Relaxed structures from a DFT study of a Si vacancy near the interface of Al2O3 on Si(001)

They can include metastable forms and reference structures, such as a clean host or a free molecule. Learned potentials proposed many of the starting structures, and made any amorphous part.

A periodic cell (Al108H8O186Si207, charge -2), relaxed in HSE06:
509
Lattice="10.8885 10.8885 0 -10.8885 10.8885 0 0.0498 0.3116 31.9149" pbc="T T T"
O 1.433 4.246 0.062
O 4.047 7.104 0.117
O -6.779 7.179 0.11
Si 0.236 5.313 0.537
Si 5.112 5.931 0.543
Si 6.022 10.423 0.517
Si 0.274 16.292 0.502
Si -2.502 2.599 0.562
Si -5.682 6.042 0.562
Si -4.744 10.581 0.636
Si -2.473 13.507 0.568
Si 2.661 14.2 0.608
Si -0.178 0.471 0.697
Si 2.554 3.207 0.715
Si -7.76 8.34 0.728
Si 3.048 8.264 0.709
Si 7.752 8.777 0.665
Si -0.129 11.382 0.712
Si -2.993 9.008 0.941
Si 1.372 6.993 1.797
Si 6.824 6.974 1.84
Si 6.883 12.24 1.839
Si -1.202 15.053 1.85
Si 1.465 17.912 1.799
Si -1.325 4.198 1.889
Si -3.999 7.111 1.891
Si 9.507 9.723 1.894
Si 1.482 12.58 1.886
Si 1.437 1.572 1.986
Si 4.105 4.356 1.983
Si 4.314 9.685 2
Si -6.498 9.763 2.025
Si 4.153 15.343 1.967
Si -3.757 12.303 2.106
Si -1.308 10.038 2.258
Si -5.335 13.769 3.138
Si 5.521 13.761 3.131
Si -2.635 16.467 3.124
Si -2.661 5.644 3.184
Si 0.075 8.37 3.19
Si 2.844 11.102 3.18
Si 0.058 19.221 3.168
Si 0.007 2.883 3.332
Si 2.702 5.685 3.297
Si -8.018 11.08 3.251
Si -0.112 13.573 3.346
Si 2.728 16.583 3.329
Si 5.551 8.27 3.366
Si -5.212 8.435 3.439
Si 8.214 11.045 3.356
Si -2.026 11.672 4.022
Si -4.026 4.251 4.527
Si -9.446 9.692 4.544
Si 1.442 9.718 4.547
Si -4.011 15.117 4.529
Si 1.331 15.084 4.547
Si -1.312 17.843 4.534
Si 1.389 4.273 4.643
Si -1.31 7.014 4.575
Si -6.688 12.459 4.599
Si 4.155 12.453 4.568
Si -1.318 1.522 4.687
Si -6.718 7.045 4.651
Si 4.11 6.969 4.665
Si 6.887 9.65 4.695
Si -3.782 9.885 4.706
Si -0.154 11.032 5.698
Si -2.702 13.546 5.708
Si -5.406 5.578 5.932
Si 5.516 5.576 5.924
Si 2.725 13.764 5.916
Si 0.017 16.452 5.921
Si 0.085 0.138 5.954
Si -2.697 2.917 5.97
Si 2.789 2.893 5.951
Si 0.028 5.645 5.969
Si -8.14 8.336 5.976
Si -2.663 8.313 6.019
Si 2.77 8.372 5.962
Si -5.385 11.04 5.989
Si 5.491 11.068 5.962
Si -2.626 19.174 5.987
Si 1.28 12.345 7.156
Si -1.371 14.988 7.157
Si 1.429 1.514 7.314
Si 4.154 4.244 7.304
Si -1.322 4.268 7.327
Si -4.043 6.924 7.316
Si 6.859 6.928 7.309
Si 1.415 6.996 7.322
Si -6.778 9.689 7.327
Si -1.249 9.673 7.293
Si 4.125 9.703 7.326
Si -4.039 12.428 7.31
Si 6.85 12.423 7.33
Si 4.105 15.11 7.275
Si 1.383 17.825 7.295
Si -1.271 20.56 7.318
Si -2.646 11.033 8.634
Si 2.685 11.049 8.606
Si 0.014 13.726 8.598
Si -2.665 16.4 8.601
Si 0.042 2.874 8.666
Si -2.684 5.599 8.701
Si 2.793 5.61 8.655
Si -5.405 8.308 8.667
Si 0.058 8.34 8.693
Si 5.5 8.319 8.664
Si -8.13 11.032 8.695
Si 8.242 11.042 8.663
Si -5.4 13.775 8.675
Si 5.46 13.781 8.663
Si 2.772 16.475 8.65
Si 0.06 19.198 8.678
Si -4.048 4.228 10.039
Si 1.418 4.243 10.003
Si -6.755 6.938 10.036
Si -1.315 6.989 10.029
Si 4.15 6.954 10.043
Si -4.008 9.674 10.001
Si 6.878 9.673 10.013
Si -6.759 12.404 10.014
Si -1.318 12.39 10.037
Si 4.078 12.395 9.964
Si -4.031 15.119 10.029
Si 1.385 15.097 9.964
Si -1.328 17.821 9.974
Si -1.31 1.512 10.06
Si -9.494 9.669 10.065
Si 1.402 9.688 10.059
Si 0.052 5.618 11.346
Si -5.357 11.064 11.337
Si 5.502 11.072 11.312
Si 2.733 13.735 11.345
Si 0.046 16.487 11.322
Si 0.033 0.136 11.449
Si -2.713 2.86 11.412
Si 2.753 2.853 11.366
Si -5.356 5.611 11.418
Si -8.123 8.292 11.396
Si -2.674 8.326 11.416
Si 2.771 8.308 11.393
Si 0.03 11.035 11.442
Si -2.704 13.744 11.403
Si -5.339 16.504 11.411
Si -2.665 19.184 11.389
Si -6.696 9.684 12.646
Si 4.192 9.694 12.649
Si -1.343 4.291 12.678
Si -6.716 15.072 12.67
Si 4.154 15.062 12.662
Si -1.344 15.176 12.674
Si 1.379 17.813 12.743
Si 1.409 1.519 12.787
Si 1.39 6.941 12.755
Si -3.982 6.965 12.829
Si -1.361 9.688 12.826
Si 9.525 9.668 12.813
Si -4.053 12.377 12.807
Si 1.403 12.409 12.785
Si 6.817 12.373 12.795
Si -3.977 17.854 12.827
Si -0.047 2.94 14.036
Si 2.831 5.524 13.988
Si -8.02 10.992 14.038
Si 2.866 10.999 14.041
Si -0.049 13.832 14.037
Si 2.82 16.405 13.984
Si -0.003 8.28 14.143
Si -5.359 8.419 14.086
Si 5.537 8.426 14.081
Si -5.429 13.758 14.15
Si 5.45 13.756 14.144
Si -0.003 19.159 14.138
Si -2.603 5.571 14.204
Si 8.144 11.032 14.235
Si -2.601 16.459 14.201
Si -2.735 11.042 14.252
Si -6.731 6.959 15.243
Si 4.166 6.969 15.244
Si 1.445 4.189 15.339
Si -9.433 9.662 15.336
Si 1.455 9.669 15.341
Si 1.439 15.079 15.344
Si -1.393 1.648 15.493
Si -6.784 12.368 15.539
Si 4.102 12.372 15.545
Si -1.389 12.545 15.504
Si -4.04 15.088 15.516
Si 6.846 15.081 15.509
Si -1.282 6.944 15.663
Si -4.115 9.69 15.694
Si 6.773 9.691 15.696
Si -1.283 17.832 15.661
Si -10.419 11.483 16.375
Si 0.472 11.49 16.38
Si -8.735 13.171 16.547
Si -5.182 5.898 16.628
Si 5.711 5.908 16.633
Si 2.686 8.131 16.601
Si 2.152 13.179 16.554
Si 2.683 19.015 16.603
Si 0.527 5.803 16.744
Si 0.522 16.693 16.747
Si -2.91 8.107 17.01
Si -2.928 13.615 17.038
Si 7.963 13.612 17.035
Si -2.904 19 17.011
O 1.579 7.015 17.127
Si -5.29 11.325 17.08
Si 5.6 11.331 17.084
O 1.574 17.905 17.132
O -4.034 6.918 17.258
O -4.031 17.814 17.274
O -3.922 12.275 17.502
O 6.974 12.272 17.505
H 4.938 5.351 17.759
O -7.303 8.699 17.8
O 3.586 8.703 17.8
H -10.724 11.192 17.807
H 0.164 11.199 17.811
H 4.943 16.227 17.761
O 2.167 2.355 18.213
O 0.45 5.048 18.199
O 2.153 13.253 18.218
O 0.441 15.94 18.202
O -2.377 8.752 18.387
O 8.529 8.76 18.381
O -2.595 3.341 18.466
O -2.602 14.226 18.473
O -5.69 11.269 18.72
O 5.197 11.281 18.722
Al 1.056 3.623 19.246
O -9.408 10.033 19.304
O 1.473 10.037 19.299
Al -9.278 11.741 19.282
Al 1.596 11.746 19.279
Al 1.031 14.518 19.254
Al -3.871 11.774 19.404
Al 7.027 11.777 19.41
Al -7.162 8.254 19.459
Al 3.717 8.263 19.46
O 2.488 4.657 19.626
O -5.465 7.595 19.634
O 5.412 7.595 19.648
O -2.116 11.486 19.603
O 8.784 11.49 19.615
O 2.464 15.545 19.647
O 0.344 2.046 19.688
O 0.329 12.937 19.693
Al 1.145 6.04 19.758
O -5.493 15.588 19.842
O 5.358 15.593 19.849
Al 1.144 16.932 19.768
O -2.989 5.595 19.88
Al -2.258 9.622 19.931
Al 8.649 9.618 19.933
O -2.974 16.482 19.88
O 2.229 7.472 19.999
O 2.238 18.358 20.005
Al -4.653 6.129 20.085
O -0.214 7.195 20.103
Al -4.634 17.028 20.081
O -0.203 18.095 20.112
Al -3.231 3.757 20.152
Al -3.243 14.648 20.153
O -3.991 10.156 20.308
O 6.911 10.152 20.292
O -4.311 13.181 20.319
O 6.584 13.188 20.316
Al 0.838 8.777 20.361
Al -6.444 11.1 20.41
Al 4.434 11.124 20.407
Al 0.853 19.667 20.376
O -7.988 11.948 20.498
O 2.886 11.961 20.496
Al -1.05 1.583 20.64
Al 3.896 4.417 20.603
O 0.252 4.669 20.565
Al -1.07 12.472 20.637
Al 3.87 15.309 20.627
O 0.216 15.573 20.564
Al -1.781 6.617 20.721
O -6.608 9.405 20.685
O 4.276 9.425 20.672
Al -1.761 17.489 20.726
O -0.741 9.61 20.814
O -0.726 20.506 20.826
Al -4.872 8.714 20.976
Al 6.008 8.736 20.963
O -2.83 8.092 21.096
O -2.805 18.977 21.09
O -1.811 3.116 21.169
O -1.83 13.996 21.172
O -6.754 13.911 21.655
O 4.12 13.908 21.668
O -4.785 6.59 21.826
O 6.128 6.579 21.824
O -5.655 11.611 21.923
O 5.244 11.619 21.912
O 3.416 5.484 22.032
O -0.266 0.914 22.051
O 1.354 9.184 22.118
O -0.301 11.798 22.05
Al -8.086 12.787 22.062
Al 2.767 12.803 22.059
Al -5.032 13.377 22.079
Al 5.851 13.391 22.09
O -3.956 14.928 22.081
O 6.938 14.936 22.066
O 3.398 16.376 22.054
O 1.373 20.081 22.14
Al -0.442 4.419 22.15
O -1.798 5.678 22.247
Al -0.424 15.304 22.171
O -1.799 16.555 22.256
O 1.527 3.116 22.378
O 1.501 14.031 22.372
Al -0.272 10.015 22.528
Al -0.253 20.909 22.538
O -4.685 9.129 22.744
O 6.205 9.137 22.724
Al 4.669 6.449 22.777
Al 4.652 17.338 22.796
Al -2.702 8.425 22.907
Al 8.212 8.426 22.892
Al -4.226 10.92 22.919
Al 6.668 10.926 22.911
O -3.523 12.546 22.92
O 7.375 12.548 22.909
Al -2.56 3.115 22.982
Al 2.18 4.631 22.996
Al -2.563 14.001 22.985
Al 2.18 15.518 23.041
Al -3.681 5.56 23.131
O 0.725 5.591 23.056
Al -3.654 16.451 23.125
O 0.726 16.486 23.082
O 3.983 7.952 23.246
O -0.91 8.282 23.19
O -0.889 19.177 23.204
O -6.909 7.951 23.288
O -2.549 10.199 23.255
O 8.345 10.198 23.255
O -8.725 11.777 23.338
O 2.114 11.767 23.304
O -0.813 3.15 23.447
Al 2.42 8.74 23.401
Al -8.462 8.757 23.44
Al 0.424 1.781 23.53
Al 0.398 12.653 23.538
O -0.822 14.033 23.455
Al 0.007 6.971 23.948
O -3.257 7.143 23.99
O -5.582 13.606 23.995
O 5.341 13.646 24.007
O -5.397 16.443 24.017
O 5.486 16.441 24.022
Al 0.022 17.868 23.986
O -3.237 18.036 23.975
O -0.172 10.807 24.25
O -2.922 4.343 24.321
Al -5.915 9.171 24.303
Al 4.97 9.181 24.268
O -2.913 15.234 24.34
O -0.164 21.716 24.258
O 2.995 4.12 24.452
O -5.144 10.816 24.512
O 5.738 10.824 24.492
O 3.004 14.967 24.466
O 1.463 7.817 24.57
O 1.473 18.725 24.615
O 3.192 9.744 24.686
O -7.671 9.774 24.706
Al -6.13 15.076 24.729
Al -1.782 10.474 24.85
Al 9.11 10.484 24.849
Al 4.751 15.095 24.787
Al -8.721 11.317 25.097
Al 2.149 11.314 25.07
Al -5.784 12.299 25.119
Al 5.09 12.313 25.093
O 1.062 2.036 25.313
O 1.03 12.912 25.31
O -0.626 6.129 25.359
O -0.625 17.038 25.391
Al -2.023 5.064 25.613
O 5.693 8.292 25.638
O 3.449 12.411 25.594
Al -2.008 15.967 25.63
Al -3.525 7.68 25.689
Al 7.386 7.689 25.663
O -5.224 8.285 25.697
O -2.365 9.044 25.704
O 8.547 9.049 25.713
O -7.422 12.444 25.699
Al 2.348 3.127 25.871
Al 2.307 14.014 25.909
Al 1.99 8.422 26.198
O -2.358 11.485 26.197
O 8.514 11.492 26.194
Al 1.975 19.28 26.264
O 1.445 10.2 26.439
O -3.169 6.095 26.468
O -9.437 10.198 26.453
O -6.382 15.218 26.501
O 1.822 15.805 26.521
O -3.168 16.999 26.465
O 1.863 4.866 26.609
O -5.001 12.884 26.606
O 5.841 12.901 26.599
O 4.509 15.293 26.558
O -1.019 4.215 26.821
O 3.464 7.426 26.758
Al 0.283 5.723 26.92
O -1.007 15.163 26.893
O 3.427 18.292 26.894
Al 0.308 16.599 26.973
Al 3.414 5.694 27.077
O 0.792 7.494 27.164
Al -3.512 12.259 27.232
Al 7.327 12.261 27.206
Al 3.296 16.519 27.206
O 0.748 18.401 27.217
Al 5.181 8.128 27.421
Al -2.657 9.754 27.375
Al 8.214 9.767 27.371
Al -5.732 8.101 27.496
O 2.85 13.692 27.637
O -3.631 8.283 27.679
O 7.218 8.3 27.659
O -8.101 13.748 27.742
Al -6.143 13.738 27.718
Al 4.707 13.768 27.731
Al -10.467 10.858 27.761
Al 0.434 10.867 27.761
O -0.939 9.726 27.931
Al -1.219 2.975 28.01
Al -1.185 13.892 28.049
O -0.959 20.626 27.964
Al -3.271 6.591 28.197
O 7.044 10.887 28.24
O 7.959 13.537 28.188
O -2.901 13.555 28.205
Al -3.303 17.495 28.187
O -0.266 1.52 28.338
O -5.22 6.555 28.34
O 5.642 6.55 28.271
O -3.796 10.891 28.273
O 4.681 9.44 28.38
O -0.291 12.404 28.37
Al -0.236 8.139 28.464
O -6.132 9.424 28.505
Al -0.273 19.036 28.519
O -1.449 6.905 28.556
O -1.524 17.845 28.609
O 0.514 5.227 28.683
Al 1.912 4.192 28.822
O 3.327 5.27 28.849
O 0.533 16.252 28.812
O -9.076 10.954 28.942
O 1.812 11.013 28.938
O -6.424 12.234 28.852
O 4.445 12.266 28.88
Al 2.702 12.525 28.933
Al -8.155 12.43 28.986
O -5.276 14.67 28.977
O 5.612 14.686 29.002
O 3.282 16.151 29.035
Al -5.364 10.762 29.247
Al 5.434 10.764 29.154
O -2.903 5.22 29.296
O -2.946 16.119 29.305
Al 5.004 5.403 29.434
Al 7.296 14.531 29.549
Al 5.022 16.298 29.493
Al -1.064 5.417 29.628
Al -3.602 14.526 29.567
Al -1.128 16.357 29.645
O -0.975 3.514 29.687
O -0.934 14.449 29.715
Al 1.777 15.431 29.733
O 0.634 8.628 29.809
O 1.655 2.711 29.872
O 1.639 13.619 29.931
O 0.584 19.509 29.887
Al -0.02 2.089 30.187
Al -0.04 12.942 30.199
Al -9.463 9.969 30.396
Al 1.44 9.98 30.367
O 5.742 10.879 30.862
O -5.017 11.004 30.952
O -10.47 11.345 31.049
O 0.398 11.304 31.049
O -5.358 16.457 31.042
O 5.6 16.507 31.086
O -0.586 6.022 31.171
H 8.231 8.729 31.196
O -3.325 14.039 31.174
O 7.556 14.061 31.168
O -0.608 16.984 31.178
H 3.551 13.979 31.413
H -2.294 9.045 31.534
O 2.652 9.618 31.485
O -8.224 9.669 31.504
H -7.496 13.766 31.541
O 1.636 15.626 31.632
O -1.079 2.012 31.895
O -1.068 12.89 31.871
